DFT results

SrHf₂F₁₁ in Ibam
functional: r2SCAN meta-GGA
states at the Fermi level per eV per atom of its element (Sr 4d): 0.019
states at the Fermi level per eV per atom of its element (Hf 5d): 0.008
states at the Fermi level per eV per atom of its element (F 2p): 0.97

Sc₁₂Fe₆Sn in Im-3
functional: r2SCAN meta-GGA
states at the Fermi level per eV per atom of its element (Sc 3d): 0.77
states at the Fermi level per eV per atom of its element (Fe 3d): 0.65
states at the Fermi level per eV per atom of its element (Sn 5s): 0.008
states at the Fermi level per eV per atom of its element (Sn 5p): 0.18

La₃Pd₂Au₃ in Cmcm
functional: r2SCAN meta-GGA
states at the Fermi level per eV per atom of its element (La 5d): 0.76
states at the Fermi level per eV per atom of its element (La 4f): 0.084
states at the Fermi level per eV per atom of its element (Pd 4d): 0.10
states at the Fermi level per eV per atom of its element (Au 5d): 0.051

SrCaCu₂Ga₂ in P-3m1
functional: r2SCAN meta-GGA
states at the Fermi level per eV per atom of its element (Sr 4d): 0.55
states at the Fermi level per eV per atom of its element (Ca 3d): 0.44
states at the Fermi level per eV per atom of its element (Cu 3d): 0.13
states at the Fermi level per eV per atom of its element (Ga 4s): 0.034
states at the Fermi level per eV per atom of its element (Ga 4p): 1.10

Ba₃Pd₂Au₄ in C2/m
functional: r2SCAN meta-GGA
states at the Fermi level per eV per atom of its element (Ba 5d): 0.37
states at the Fermi level per eV per atom of its element (Pd 4d): 0.19
states at the Fermi level per eV per atom of its element (Au 5d): 0.065

Co₄ZnGe₆ in I-42m
functional: r2SCAN meta-GGA
states at the Fermi level per eV per atom of its element (Co 3d): 0.37
states at the Fermi level per eV per atom of its element (Zn 3d): 0.004
states at the Fermi level per eV per atom of its element (Ge 4s): 0.021
states at the Fermi level per eV per atom of its element (Ge 4p): 0.12

YMg₁₄Nb in Amm2
functional: r2SCAN meta-GGA
states at the Fermi level per eV per atom of its element (Y 4d): 1.27
states at the Fermi level per eV per atom of its element (Nb 4d): 1.03

Zr5TaRh6 in C2/m
functional: r2SCAN meta-GGA
states at the Fermi level per eV per atom of its element (Zr 4d): 0.42
states at the Fermi level per eV per atom of its element (Ta 5d): 0.37
states at the Fermi level per eV per atom of its element (Rh 4d): 0.25

Cr2Pd5Pt5 in C2/m
functional: r2SCAN meta-GGA
states at the Fermi level per eV per atom of its element (Cr 3d): 1.49
states at the Fermi level per eV per atom of its element (Pd 4d): 1.02
states at the Fermi level per eV per atom of its element (Pt 5d): 1.15

PdCuZn₆ in R-3m
functional: r2SCAN meta-GGA
states at the Fermi level per eV per atom of its element (Pd 4d): 0.15
states at the Fermi level per eV per atom of its element (Cu 3d): 0.052
states at the Fermi level per eV per atom of its element (Zn 3d): 0.005

La₂Ni₄ZnAs₃ in P-4m2
functional: r2SCAN meta-GGA
states at the Fermi level per eV per atom of its element (La 5d): 0.66
states at the Fermi level per eV per atom of its element (La 4f): 0.10
states at the Fermi level per eV per atom of its element (Ni 3d): 0.56
states at the Fermi level per eV per atom of its element (Zn 3d): 0.013
states at the Fermi level per eV per atom of its element (As 4s): 0.021
states at the Fermi level per eV per atom of its element (As 4p): 0.30

TiFeCo₂ in P4/mmm
functional: r2SCAN meta-GGA
states at the Fermi level per eV per atom of its element (Ti 3d): 0.99
states at the Fermi level per eV per atom of its element (Fe 3d): 0.49
states at the Fermi level per eV per atom of its element (Co 3d): 0.22